Within harmonic transition-state theory on rev-vdW-DF2, the reaction Ni(EtCp)* → Ni(cyclo[C(CHCH3)CHCHCHCH])* + H* on Ni(111) (remark: this method missed its lab check on barriers) is found to have a log10 of the forward rate constant in s⁻¹ at 200 °C of 5.9, a log10 of the forward rate constant in s⁻¹ at 300 °C of 7.1, a log10 of the forward rate constant in s⁻¹ at 400 °C of 7.9 and a log10 of the site-normalized backward rate constant in s⁻¹ at unit coverages, 300 °C of 5.5.
The etch step (*Ge)GeF3 + HF(g) → *GeH + GeF4(g) (HF breaking the last Ge-Ge back bond; once the site has reacted with 2 F2) on F/Ge(100)-(2×1) with F-Ge-Ge-F dimers (1.28 nm² cell) was studied in HSE06-D3(BJ)//r²SCAN+rVV10 (remark: r2SCAN+rVV10 missed its lab check on barriers; a higher saddle may lie on the way), where its E_act (adsorbed reactants → TS) equals 2.11 eV and its TS energy relative to isolated reactants equals 1.59 eV.